Calculated properties

crystal & symmetry & method & remark & result \\
\hline
rhombohedral Li6TeO6 & R-3 & DFT (PBEsol) & doubtful & lowest optical phonon frequency at Γ (imaginary shown as negative) -71.96 cm-1; orientationally averaged electronic relative permittivity εr,∞ 2.885; n∞ (orientational average) 1.699; ne − no -0.024 \\
CsMnVF6 & P312 & MACE-MPA-0 (machine-learned potential) & - & lowest optical phonon frequency at Γ (imaginary shown as negative) 38.66 cm-1 \\
hexagonal UHg2 & P6/mmm & DFT (PBEsol) & - & lowest optical phonon frequency at Γ (imaginary shown as negative) 48.54 cm-1 \\
monoclinic ordered Sn0.5Ge0.125Si0.375 & Cm & SevenNet-0 (machine-learned potential) & - & lowest optical phonon frequency at Γ (imaginary shown as negative) 35.01 cm-1 \\
tetragonal LuPtC2 & P4/nmm & PET-OMat-S (machine-learned potential) & - & lowest optical phonon frequency at Γ (imaginary shown as negative) -147.6 cm-1 \\
Heusler MnCu2Sb & - & DFT (PBEsol) & - & lowest optical phonon frequency at Γ (imaginary shown as negative) 114.7 cm-1 \\
HfPt8 & I4/mmm & GFN1-xTB (tight binding) & - & lowest optical phonon frequency at Γ (imaginary shown as negative) 61.04 cm-1 \\
Co5Al6 & Immm & MEAM (force field) & - & lowest optical phonon frequency at Γ (imaginary shown as negative) 145.6 cm-1 \\